[r2SCAN+rVV10//rev-vdW-DF2] reaction Ru(acac)(CO)2* → Ru(acac)(CO)* + CO* on Al/Ru-terminated RuAl(110), acac: acetylacetonate (remark: this method puts whole depositions too far uphill; the slab's lower magnetic state isn't used): reaction energy (each species adsorbed separately) = -0.49 eV
[r2SCAN on HSE06 geometries] periclase (MgO), Ga at the Mg position neighboring Li at the Mg position, charge +1, spin 1/2, about Cs symmetry, nucleus: O with 5 Mg at 2.06 to 2.10 Å and 1 Li at 2.10 Å, 2.98 Å from the atom with the most spin, mean of 2 alike (remark: HSE06, which gave the structure, may spread the hole too far): quadrupole coupling eQVzz/h of ¹⁷O = -1.17 MHz, net spin on the atom (in its Voronoi cell) = 0.065 electrons
[r2SCAN] Hf substituting for W in amorphous W₅₀Si₂₀N₃₀, averaged over sites (remark: not checked against measurements; a learned potential made the glass): substitution energy (against bulk Hf and bulk W) = -1.73 eV
[r2SCAN] extra oxygen atom in an interstitial position near the SiO₂/SiC(11̄00) boundary (4H polytype), 0.0 Å into the 4H-SiC from interface 2, bonded to 2 Si at charge +1, bonded to 2 Si at charge -2 (remark: one site in one model; a metastable level in HSE06; its rebonding leaves an atom further out short of a bond; the defect moves or rebonds away from this site; its depth differs with its charge; the same calculation in HSE06 missed its lab check): transition level above valence band of 4H-SiC (-1/-2) = 1.53 eV
[DD-PBE0 on HSE06 geometries] wurtzite GaN in P63mc, In on Ga's site next to Mn on Ga's site, charge +2, spin 1, about C1 symmetry, nucleus: Ga with 4 N at 1.92 to 2.05 Å, 3.21 Å from the atom with the most spin: quadrupole coupling eQVzz/h of ⁶⁹Ga = 31.5 MHz, net spin on the atom (in its Voronoi cell) = 0.008 electrons
[r2SCAN+rVV10] Si(100)-(2×1), with one H on each dimer atom, band of the antisymmetric deformation of CH3 bonded to C (mixed with the antisymmetric deformation of CH3 bonded to O; 4 modes per cell) at the reacting site after the step Si-H* + Hf(MeCp)2Me(OMe) → Si-Hf(MeCp)2(OMe)* + CH4, 1.2 nm² cell (remark: the product may have lower forms): harmonic wavenumber (intensity-weighted mean) = 1484 cm-1, harmonic wavenumber with D in place of H = 1059 cm-1
[HSE06+rVV10 on r2SCAN+rVV10 geometries] Re/GaS monolayer with one upper-face S monovacancy (one Re atom, no substrate) (remark: not checked against measurements; the top is a crossing of two electronic states; a trap on the path costs more to leave; from below, a trap on the path costs more to leave; the highest hop lies on one face, not in the crossing; leaving the opening costs more): barrier to pass through the sheet from where it lands (from above) = 3.31 eV, barrier to pass through the sheet from where it lands (from below) = 0.54 eV
[r2SCAN] Ni atom dissolved interstitially in amorphous Si₂N₂O, most stable site in each amorphous cell, cell-averaged (remark: not checked against measurements; a learned potential made the glass; the guest binds to a flaw of the glass in some cells): transition level above valence band (+2/+1) = 0.33 eV, transition level above valence band (+1/0) = 1.14 eV, transition level above valence band (0/-1) = 2.58 eV